Simulation summary

Calculations on the reaction P-O + CH3OH → P-OCH3 + H-O of one molecule with one P-O bond in phosphorus-doped oxide (PSG) with 1 P per 8 Si (Si$_{32}$P$_4$O$_{74}$ cell) (clean site, no molecule yet, reactive P–O bond of 1.59 Å, one chosen for a low product, attacked P bound to 4 O, leaving O bound to 2 P, angle 132° to the bond) with r²SCAN+rVV10 (remark: the glass is a bond-switching model) yield a Bader atomic charge Q of the attacked phosphorus centre of 3.75 e and a Bader effective charge of the departing O atom of -1.55 e.
Calculations on the reaction P-O + CH3OH → P-OCH3 + H-O of one molecule with one P-O bond in borophosphosilicate glass (BPSG) with 3 B and 2 P atoms per 14 Si atoms (Si$_{28}$B$_6$P$_4$O$_{75}$ cell) (transition-state structure at a typical bond of length 1.57 Å, where the P under attack has 4 O neighbors and the departing O has 1 P and 1 Si, at 123° to the bond) with r²SCAN+rVV10 (remark: the glass is a bond-switching model) yield a Bader atomic charge Q of the attacked phosphorus centre of 3.64 e, a Bader effective charge of the departing O atom of -1.49 e, a partial charge (Bader) on the molecule's O of -1.26 e and a Bader charge q(H) of the transferred atom of 0.66 e.